Calculations on TaMo2C3 (P-6m2, #187) with DFT-PBEsol yield a density of electronic states g(E) within roughly 0.4 eV on either side of the Fermi level of 0.399 states/eV per atom.